With HSE06, we obtain for a vacancy of O next to interstitial H in beta-Ga2O3 [C2/m] (on the O site with 3 Ga neighbours at a mean 1.91 Å, net spin 0 μB at charge +3 and 1 μB at charge +2, in a metastable form at charge +3) (remark: it has rearranged away from the named sites; one charge is never the lowest (negative U); the pair isn't bound at some charges; one vibration describes it poorly; the host also self-traps holes; such barriers missed their lab check, and real ones can be far lower) a classical thermal barrier for hole capture from the 1D configuration-coordinate model, starting charge state +2 of 0.08 eV. Calculations on an isolated Mo adatom at an Sn-alloyed close-packed step edge on Mo(110) (Sn in alternate edge sites) with GGA-PBEsol (remark: the adatom is metastable, as it's lower once it enters or rearranges the surface; the added element's arrangement is assumed) yield an E(step foot) − E(terrace) of -0.566 eV. With rev-vdW-DF2, we obtain for Co(CH<sub>2</sub>CHCH<sub>2</sub>)(CO)<sub>2</sub>* on Co(0001) a nearest-neighbor distance from adsorbate Co to surface Co of 2.34 Å, a shortest adsorbate-to-substrate C–Co bond distance of 1.81 Å, a maximum Co–C bond distance in the adsorbate of 2.36 Å, a longest C–C bond in the adsorbed species of 1.50 Å, a Co–O bond distance in the adsorbate of 2.04 Å and a maximum C–O bond distance in the adsorbate of 1.24 Å. With LDA, we obtain for Sc-substituted wurtzite AlN (25% cation-site substitution) ((0001) film at +3% biaxial strain, one quasi-random Al36Sc12N48 cell) (remark: not checked against measurements) a c-axis longitudinal speed of sound under open-circuit conditions of 8.53 km/s. Calculations on Be on Al's site in Al [Fm-3m] with GGA-PBEsol (remark: this method missed its lab check) yield a change in defect formation energy at -1.5% volumetric strain under hydrostatic deformation of -58 meV, a change in defect formation energy at +1.5% volumetric strain under hydrostatic deformation of 55 meV, a ΔE<sub>f</sub> at -2% biaxial strain in the (111) plane of -93 meV, a ΔE<sub>f</sub> at +2% biaxial strain in the (111) plane of 74 meV, a ΔE^f (σ ∥ [100], ε = -1%) of -11 meV and a ΔE^f (σ ∥ [100], ε = +1%) of 11 meV. Calculations on a Ga atom (bonded to 4 O; 3.56 Å from the defect) at an O vacancy holding two H (charge +2; as one H on metal and a hydroxyl; the missing O was bonded to 1 In, 1 Ga and 2 Zn; nearest metals Ga at 1.7 Å, Zn at 2.1 Å, Zn at 2.3 Å, In at 2.8 Å and Ga at 3.5 Å) in amorphous oxide with a metal composition of In:Ga:Zn = 1:3:2 with HSE06 on r²SCAN geometries (remark: such values missed their lab check; a learned potential made the glass) yield a ⁷¹Ga quadrupolar coupling constant C_Q of 7.0 MHz. Calculations on the reaction MoO2Cl2 → MoO2Cl* + Cl* at a full inhibitor layer of ethanol (bound by EtOH → C2H5O* + ½ H2; 4.7 per nm²), less one molecule per cell, on bare Cu(111) (1.48 nm² cell, gas at 10 Pa) with transition-state theory on r²SCAN+rVV10 (remark: not checked against measurements; the inhibitors move aside, over an unknown barrier; the product can fall back, so it assumes a further step that takes 1 s; with estimated vibrations) yield a log10 of the site-normalized net reaction rate in s⁻¹ at 250 °C, with competing channels neglected of 1.0, a log10 of the site-normalized net reaction rate in s⁻¹ at 400 °C, with competing channels neglected of 0.7 and a log10 of the site-normalized net reaction rate in s⁻¹ at 550 °C, with competing channels neglected of -1.4. Calculations on a C atom (bonded to H, 2 C and Ru, and to W of the surface; one of 2 alike) of intact adsorbed Ru(EtCp)2 on clean W(110) surface (coverage 0.88 per nm²) with RPBE ΔSCF on r²SCAN+rVV10 geometries (remark: its lab check passed, but had no case like this; partly dissociated, with a bond stretched by over 18%) yield a C 1s BE (vs. E<sub>F</sub>, one-point calibration to experiment) of 284.50 eV. With LAK + Boltzmann transport with a constant mean free path, we obtain for HfRhSn [P-62c] (r2SCAN structure) (remark: not checked against measurements) a transverse Lorentz-force magnetoresistance Δρ/ρ (mean over three axes, B × MFP = 100 T nm) of 1.1 %, a transverse Lorentz-force magnetoresistance Δρ/ρ (mean over three axes, B × MFP = 1000 T nm) of 46 %, a relative resistivity change from orbital motion in a longitudinal magnetic field, averaged over three axes at Bℓ = 100 T nm of 0.66 % and a relative resistivity change from orbital motion in a longitudinal magnetic field, averaged over three axes at Bℓ = 1000 T nm of 28 %. With B2GP-PLYP-D3(BJ)//ωB97X-D3(BJ), we obtain for the gas-phase dissociative electron attachment e⁻ + SnH2(iPr) → SnH(iPr) + H⁻ (remark: not checked against measurements) a thermodynamic threshold (T = 0 K) of 1.41 eV. Calculations on solute Ru atoms in tantalum monocarbide (TaC) [Fm-3m] (rich limits set by the pure elements or spontaneous vacancies, ignoring other compounds) with PBEsol on r²SCAN geometries (remark: not checked against measurements) yield an equilibrium interstitial diffusion activation energy Q in the Ta-rich limit, measured from its lowest-energy site of 7.87 eV and an equilibrium interstitial diffusion activation energy Q in the C-rich limit, measured from its lowest-energy site of 8.30 eV. Calculations on a single gas-phase pair of neutral Cu and Ag atoms (lowest electronic state found, classical scattering by the repulsive part of the potential, by centre-of-mass energy) with scalar-relativistic MP2 (remark: not checked against measurements) yield a transport cross section at 100 eV of 4.25 Å². Calculations on an O atom (neighbours Ga at 1.93 Å (which has 4 O), Zn at 1.98 Å (5 O), Zn at 2.14 Å (4 O), In at 2.15 Å (6 O)) in amorphous InGaZnO<sub>4</sub> (a-InGaZnO<sub>4</sub>) (defect-free, quenched sample 3, 1 eV broadening, energy scale calibrated to ZnO's measured peak) with r²SCAN with a full core hole (remark: not checked against measurements; a learned potential made the glass) yield a cross section at the 1st of 3 maxima in the O K-edge NEXAFS spectrum of 1.64 Mb, an O K-edge XANES peak height (absolute cross section, 2nd of 3 peaks) of 0.71 Mb and an absolute height of the 3rd of 3 oxygen K-edge absorption peaks of 0.42 Mb. With HSE06-D3(BJ)//r²SCAN+rVV10, we obtain for the ligand transfer F* + HCl → Cl* + HF, which hands Cl to a top Al atom (originally bonded to 2 O and 2 F) on amorphous Al<sub>2</sub>O<sub>3</sub> with 7.2×10¹⁴ F atoms/cm² (1.11 nm² cell) (remark: not checked against measurements; one patch of a glass that a learned potential made; the surface is metastable, as it has a lower form) a reactant adsorption energy before reaction (negative means binding) of -0.59 eV, a ΔE<sub>rxn</sub> (separated reactants → separated products) of 0.12 eV, a ΔE<sub>rxn</sub> (separated reactants → adsorbed products, before desorption) of -0.25 eV and a desorption energy of the product molecule of 0.37 eV. With harmonic transition-state theory on rev-vdW-DF2, we obtain for Al(C<sub>2</sub>H<sub>5</sub>)Cl* → AlCl* + C<sub>2</sub>H<sub>5</sub>* on Al-terminated Al<sub>3</sub>Ti(110) (remark: this method missed its lab check on barriers) a 200 °C forward rate constant, log10(k/s⁻¹) of 8.2, a 300 °C forward rate constant, log10(k/s⁻¹) of 8.9, a 400 °C forward rate constant, log10(k/s⁻¹) of 9.4 and a log10 of the reverse rate constant in s⁻¹ at 300 °C, per site at unit coverages of 12.4. With HSE06 ΔSCF on r²SCAN+rVV10 geometries, we obtain for a W atom (bonded to 2 H and 10 C) of gaseous bis(cyclopentadienyl)dihydridotungsten (WCp2H2) (isolated molecule) (remark: its lab check passed, but lacked some of these elements; less sure for a transition metal in a compound) a W 4f7/2 BE shift from W with 6 bonded F neighbors in WF<sub>6</sub> vapor of -9.48 eV. With HSE06-D3(BJ)//r²SCAN+rVV10, we obtain for the reaction N-H* + Ru(tmm)(CO)3 → N-Ru(CO)3(tmm·H)* (Ru(tmm)(CO)3 = tricarbonyl(trimethylenemethane)ruthenium) at a full inhibitor layer of acetylacetone (enol) (bound by Hacac + NH2* → C5H7O2* + NH3; 3.4 per nm²), less one molecule per cell, on amorphous Si3N4 with 4.3 NH2 and 4.3 NH per nm² (1.16 nm² cell) (remark: not checked against measurements; its edge-sharing tetrahedra may be unusually reactive; one patch of a glass that a learned potential made; the slab has a lower form) an apparent barrier (transition state vs. separated reactants) of 2.38 eV, a transition-state energy relative to the adsorbed state of 2.97 eV and a ΔE<sub>TS</sub>, inhibited minus uninhibited surface, each at its best site of 2.03 eV. With HSE06-D3(BJ)//r²SCAN+rVV10, we obtain for the etch step (*O)2SiF2 + H2O(g) → (*O)SiF2(OH) + *OH (H2O breaking the Si-O back bond; once the site has reacted with 1 HF) on α-cristobalite SiO<sub>2</sub>(101) with 4.9 ≡Si-OH per nm² (one OH per surface Si bearing it) (1.63 nm² cell) (remark: not checked against measurements) a reactant adsorption energy before reaction (negative means binding) of -0.69 eV, a reaction energy referenced to the separated reactants of -0.12 eV and an E<sub>rxn</sub> at the lowest-energy site found, separated reactants → product of -0.24 eV. Calculations on a single gas-phase pair of neutral La and Os atoms (lowest electronic state found, relative to the separate atoms) with scalar-relativistic PBE0 (remark: not checked against measurements; lacks spin-orbit coupling, which matters here) yield a V(r = 1.8 Å) of -1.233 eV and a V(r = 2 Å) of -4.500 eV. With r²SCAN, we obtain for Mg/Zr co-substituted wurtzite Al<sub>0.75</sub>Sc<sub>0.25</sub>N with cation-site fractions of 8.33% Mg and 8.33% Zr (stress-free, one quasi-random Al28Sc12Zr4Mg4N48 cell) (remark: the same calculation in r2SCAN+rVV10 missed its lab check) an ion-clamped dielectric constant perpendicular to c of 5.10 and an electronic contribution-only relative permittivity ε<sub>∞</sub>,33, 3 ∥ c of 5.37. With PBEsol on HSE06 geometries, we obtain for Mg at a substitutional site (Mg<sub>Si</sub>) in silicon (Si) (charge 0, spin 1, about C3v symmetry, nucleus: Mg with 4 Si at 2.49 to 2.61 Å, part of the defect, 2.58 Å from the atom with the most spin) a spin density integrated over the atom's Voronoi cell of 0.166 electrons. With GGA-PBEsol, we obtain for randomly placed Al atoms on Nb sites in Al3Nb [I4/mmm] (D022 structure, 3.1 per 100 lattice sites, or 12% of the Nb sites) an RMS atomic displacement from lattice sites of 0.05 Å and a largest principal strain against the perfect crystal at equal volume (in any cell, uncertain by up to 2 points) of 1.0 %. Calculations on gaseous CF3C≡CH (name: 3,3,3-trifluoropropyne) with ωB97M-V//ωB97X-D3(BJ) (remark: the ion is at best metastable) yield a C-centred 2p character of the orbital holding the additional electron in the structurally relaxed anion of 71 %, a C-centred 2s character of the orbital holding the additional electron in the structurally relaxed anion of 13 %, a fraction of the relaxed anion's excess-electron orbital outside the occupied free-atom shells of 11 % and a root-mean-square orbital radius r<sub>rms</sub> of the excess electron (relaxed anion) of 1.8 Å. Calculations on the H interstitial at SiO<sub>2</sub>/4H-SiC interfaces on the two polar faces (1.5 Å into the amorphous SiO2 from interface 2, the C face, (000-1), of 4H-SiC against SiO2, bonded to 2 O at charge +1, bonded to 1 O at charge -1, Fermi level at the VBM of 4H-SiC, against H2 molecules) with r²SCAN (remark: one site in one model; includes a wider rearrangement of the stack; the H stays a proton, with its electrons on the stack's own atoms; not converged with the cell's size; its depth differs with its charge; not checked against measurements) yield a formation energy, charge state -1 of 1.94 eV.